Computed values

Cr2 Ge2 Ni2 O9 [P-3c1] was studied in the RPA on the spins' coupling (on r²SCAN+U's orbitals), where its RPA energy difference ΔE = E(AFM) − E(FM) equals -46 meV per magnetic atom.
Cr1 F2 [P4<sub>2</sub>/mnm] was studied in the RPA on the spins' coupling (on r²SCAN+U's orbitals), where its RPA energy difference ΔE = E(AFM) − E(FM) equals -8 meV per magnetic atom.